Calculated properties

Calculations on an additional rhodium atom in the amorphous TiO₂ matrix (charge +3, mean over cells) with HSE06 on r2SCAN geometries (remark: not checked against measurements; a learned potential made the glass) yield a diffusion barrier for 10 Å of travel starting at the global-minimum site of 3.39 eV. Calculations on the HCHO* → CH₂* + O* step on iridium(111) carrying 2.5 preadsorbed N,N'-dimethylacetamidinate (Me-amd) ligands per nm² (1.61 nm² cell, Me-amd: N,N'-dimethylacetamidinate) with optB88-vdW//rev-vdW-DF2 (remark: the same calculation in rev-vdW-DF2 missed its lab check on clean surfaces' barriers; any barrier to entering the layer is left out) yield a transition-state energy referenced to the vapor-phase reactant of -0.04 eV. With HSE, we obtain for the Zn_Ga-Zn_Ga complex in wurtzite GaN (#186) (in its lowest form at each charge) (remark: not checked against measurements) a P_min (q = 0), lowest principal value of the elastic dipole tensor P_ij (P > 0 for expansion) of 1.5 eV, a second-largest principal component of the elastic dipole tensor for charge state 0 (positive if the defect expands the lattice) of 2.3 eV and a P_1 in the 0 charge state (elastic dipole principal values ordered P_1 ≥ P_2 ≥ P_3, positive for dilatation of the crystal) of 8.6 eV. With rev-vdW-DF2 with HSE06 band edges, we obtain for Sb on Zn's site in zinc-blende ZnS (F-43m) (with the pure elements as reservoirs) (remark: not checked against measurements) a defect formation energy at mid-gap of 3.07 eV and a lowest-formation-energy charge state at midgap of 1 e. Calculations on the Sn_Ga-Si_As complex in cubic GaAs (charge 0, atom: Si with 3 Ga at 2.38 Å and 1 Sn at 2.53 Å, part of the defect) with HSE06 ΔSCF on r2SCAN geometries (remark: such values missed their lab check; one k-point can split like atoms by about 0.3 eV; the frozen core may make Si's shifts 10 to 20% too large) yield a ΔE_B(Si 2p) relative to Si_Ga (q = +1) of -2.48 eV. Calculations on diffusion of the interstitial H along the coincidence interface of tetragonal WSi2(110) with Ta-terminated WC-type TaN(0001) (matched at 4:9 surface cells, rotated by 0.2°, TaN strained by 3.1% and 2.3%) with RPBE (remark: the same calculation in r2SCAN missed its lab check; an idealized interface) yield a ΔE_seg (reference: same defect in bulk WSi₂, negative = segregation favored) of -1.35 eV. With HSE, we obtain for Pd on Ti's site in rutile TiO2 (P42/mnm) (charge -1, spin 1/2, about D2h symmetry, nucleus: Ti with 6 O at 1.87 to 2.00 Å, 3.58 Å from the atom with the most spin, mean of 4 alike) (remark: not checked against measurements) a ⁴⁷Ti QCC of -28.5 MHz and an asymmetry parameter η of 0.31. With HSE06 on r2SCAN+rVV10 geometries, we obtain for cubic rocksalt (B1) Zn₀.₆₇Mg₀.₃₃O with 16.7% strontium substitution on the cation sublattice (stress-free, one quasi-random Zn24Mg16Sr8O48 cell) (remark: this method missed its lab check) a theoretical VBM–CBM gap (counting any defect levels) of 3.58 eV. Calculations on H interstitial in amorphous In-Ga-Zn-O (In:Ga:Zn = 1:1:4) (156-atom sample no. 5) with HISS + transition-state theory with r2SCAN prefactors (remark: a learned potential made the glass; the activation energy is too high, to judge by measurements) yield a log10 diffusion coefficient (cm²/s) of the defect with charge +1 at T = 100 °C of -19.9, a log10 diffusion coefficient (cm²/s) of the defect with charge +1 at T = 200 °C of -15.7, a log10 diffusion coefficient (cm²/s) of the defect with charge +1 at T = 300 °C of -13.0 and a log10 diffusion coefficient (cm²/s) of the defect with charge +1 at T = 400 °C of -11.1. With HISS, we obtain for In replacing Hf near the interface of an amorphous HfO₂ layer on amorphous In₃GaZn₂O₈ (1.2 Å into the amorphous HfO2 from interface 2, at a site bonded to 6 O) (remark: one site in one model; a metastable level in HSE06; the same calculation in HSE06 missed its lab check) a thermodynamic transition level ε(0/-1) relative to the valence band maximum of amorphous In₃GaZn₂O₈ of 1.46 eV. Calculations on a single adatom of Mo at a step of type A (square microfacet) on Pd(111) with transition-state theory on r2SCAN+rVV10 with PBEsol's prefactor (remark: this method missed its lab check on barriers; the adatom is metastable, as it's lower once it enters or rearranges the surface; functionals disagree on its spin; the slab's magnetism may be an artefact) yield a Γ_edge per path for hops along the step foot at 25 °C of 1.1 s⁻¹, a Γ_edge per path for hops along the step foot at 100 °C of 370 s⁻¹, a Γ_edge per path for hops along the step foot at 250 °C of 290000 s⁻¹ and a Γ_edge per path for hops along the step foot at 400 °C of 1.1e+07 s⁻¹. With r2SCAN+rVV10, we obtain for the reaction PH3(g) → PH2* + H* (dissociative adsorption; PH2 goes to the In atom and H to the As atom) at two bonded surface atoms (bare In and bare As) on clean GaAs(110) surface (1.35 nm² cell) (remark: this method missed its lab check on barriers; the adsorbed state is at another site) an E_a from the adsorbed state of 1.53 eV. Calculations on Y on Hf's site next to Zr on Hf's site in monoclinic HfO2 (P21/c) (charge +1, spin 1, about C1 symmetry, nucleus: Hf with 7 O at 2.06 to 2.18 Å, 2.17 Å from the atom with the most spin) with HSE (remark: the isotropic part lacks core polarization) yield a ¹⁷⁷Hf isotropic hyperfine parameter a_iso of -8.82 MHz and a ¹⁷⁷Hf anisotropic hyperfine parameter b (A∥ = a + 2b) of -0.34 MHz. With DD-PBE0 on HSE06 geometries, we obtain for Ti on Al's site in wurtzite AlN (P63mc) (charge -1, spin 1, about C3v symmetry, nucleus: Al with 4 N at 1.83 to 1.90 Å, 3.15 Å from the atom with the most spin, mean of 6 alike) an aluminum-27 nuclear quadrupole coupling eQV_zz/h of -4.28 MHz and a spin density integrated over the atom's Voronoi cell of 0.009 electrons. With PBEsol (partly with r2SCAN force constants) + T-matrix, we obtain for As_Al in alpha-Al₂O₃ (#167) (neutral) (remark: not checked against measurements) a lowest phonon scattering resonance frequency (sharp or broad) from phase-shift analysis of 4.9 THz. With HSE, we obtain for the P_Ge-C_Ge complex in diamond-cubic Ge (net spin 1 μB at charge 0 and 0 μB at charge -1) (remark: the pair isn't bound at some charges; such values missed their lab check) an E_rel (q = 0, from the q = -1 geometry) of 0.13 eV, an electron–phonon coupling strength (Huang–Rhys factor) in charge state 0, from the geometry of charge state -1 of 6.1, a ħΩ (charge 0, 0/-1 configuration coordinate) of 22 meV, an E_rel (q = -1, from the q = 0 geometry) of 0.13 eV, an electron–phonon coupling strength (Huang–Rhys factor) in charge state -1, from the geometry of charge state 0 of 5.8 and a ħΩ (charge -1, 0/-1 configuration coordinate) of 23 meV. With binary-encounter-Bethe (BEB) theory on G0W0 levels//ωB97X-D3(BJ), we obtain for gaseous InMe2(O2CH) (name: (formato)dimethylindium) (remark: not checked against measurements) an electron collisional ionisation rate coefficient in a Maxwellian plasma with kT_e = 2 eV of 2.9e-16 m³/s, an electron collisional ionisation rate coefficient in a Maxwellian plasma with kT_e = 3 eV of 2.6e-15 m³/s, an electron collisional ionisation rate coefficient in a Maxwellian plasma with kT_e = 5 eV of 1.8e-14 m³/s and an electron collisional ionisation rate coefficient in a Maxwellian plasma with kT_e = 10 eV of 1e-13 m³/s. With r²SCAN, we obtain for Pᵢ in CoSi₂ (#225) (most stable site, P takes a site of Co and pushes that atom out, P next to 1 Co and 8 Si, host Co displaced off the lattice sites, P taken from P2 gas) (remark: not checked against measurements) a heat of solution without zero-point correction of 0.22 eV and a solution energy E_sol including zero-point energy of 0.25 eV. Calculations on Ca on Zr's site next to N on O's site in monoclinic ZrO2 (P21/c) (in its lowest form at each charge) with HSE (remark: the supercell may bias an open shell's anisotropy; not checked against measurements) yield a slope of defect formation energy vs. (001) biaxial tensile strain, charge state +2, Fermi level at VBM of -106 meV/% and a strain derivative of the defect formation energy under uniaxial tension along [100], charge state +2, Fermi level at the VBM of -105 meV/%. Calculations on the V_C-Be_C complex in diamond (C) (net spin 2 μB at charge -2 and 1 μB at charge -3) with DD-r2SCAN (remark: an unsure charge correction; such barriers missed their lab check, and real ones can be far lower) yield a Marcus activation energy for electron capture by the defect in charge state -2 of 0.16 eV. Calculations on the reaction MoCp(CO)2(NO)* + O* → Mo(CO)2(NO)* + cyclo[CH(O)CHCHCHCH]* on Mo(110) precovered with 4.6 O per nm² (1.75 nm² cell) with optB88-vdW//rev-vdW-DF2 (remark: the same calculation in rev-vdW-DF2 missed its lab check on clean surfaces' barriers; only an estimate, as no saddle converged; further bonds break past the saddle) yield a reaction barrier referenced to the separately adsorbed reactants of 4.48 eV. With B3LYP-D4/C-PCM, we obtain for the transition state in the aqueous cleavage of the Ti-N bond of TiF3-NH2 (a cluster model of the oxidised surface of a nitride of Ti) by acid hydrolysis with H3O⁺ (3 further explicit waters, etchant at 1 mol/L, hydrolysis; at this point: Ti-N breaks) a titanium–nitrogen separation along the bond to the leaving group of 3.232 Å and an imaginary frequency magnitude of 125 cm^-1. Calculations on C penetration into stepped Rh(211) (1.4 C atoms/nm², from its most stable site on the surface to that up to 2.15 Å deep) with RPBE + harmonic transition-state theory on rescaled rev-vdW-DF2 geometries and vibrations (remark: the same calculation in rev-vdW-DF2 missed its lab check) yield a lg(k/s⁻¹) at 200 °C of -2.3, a lg(k/s⁻¹) at 300 °C of 0.3 and a lg(k/s⁻¹) at 400 °C of 2.2. Calculations on gaseous SnH3(NHtBu) (name: (tert-butylamido)trihydridotin) with binary-encounter-Bethe (BEB) theory on G0W0 levels//ωB97X-D3(BJ) (remark: not checked against measurements) yield an energy of the electron-impact ionisation cross-section maximum of 68 eV.